trigonal As<sub>2</sub>Mg<sub>2</sub>Sc [P-3m1] was studied in rVV10, where its volume equals 21.4 Å³ per atom.